[HSE06] hafnium oxide (Pca21), Si–Sc complex (SiHf–ScHf), charge 0, spin 1/2, about C1 symmetry, nucleus: Hf with 7 O at 2.03 to 2.29 Å, 4.77 Å from the atom with the most spin (remark: a lower, rearranged state exists; the electron may be partly the host's own; the isotropic part lacks core polarization): isotropic hyperfine coupling constant of ¹⁷⁷Hf = 1.78 MHz, axial part (A∥ − A_iso)/2 of the ¹⁷⁷Hf hyperfine tensor = 0.31 MHz